{"compound": "(001)Si/SiO2 structure (model no. 2)", "system": "Si atom (bonded to 1 H at 1.48 Å and 4 O at 1.69 to 1.81 Å; bonded to the added H; 2.6 Å into the amorphous SiO2 from the interface) at interstitial H (charge -1; 3.8 Å into the amorphous SiO2 from the interface) in a stack", "method": "HSE06 hybrid DFT", "remark": "one small model of the interface", "ground-state Si partial charge from intrinsic atomic orbitals [e]": 1.52}
{"compound": "HfSiO4-on-silicon system with (001) substrate orientation", "system": "Si atom (bonded to 3 Si at 2.35 to 2.39 Å; 0.0 Å from the defect's centre; 0.3 Å into the Si from the interface) at a Si dangling bond (backed by three Si) (charge -1; 0.3 Å into the Si from the interface) in a stack", "method": "HSE06 hybrid DFT", "remark": "one small model of the interface", "ground-state Si partial charge from intrinsic atomic orbitals [e]": -0.29}
{"compound": "SiO2/4H-SiC stack with (0001) and (000-1) interfaces (model 3)", "system": "Si atom (bonded to 4 C at 1.86 to 1.99 Å; 0.8 Å into the 4H-SiC from the interface at the Si face (0001) of 4H-SiC) in a stack", "method": "HSE06 hybrid DFT", "remark": "one small model of the interface", "ground-state Si partial charge from intrinsic atomic orbitals [e]": 1.03}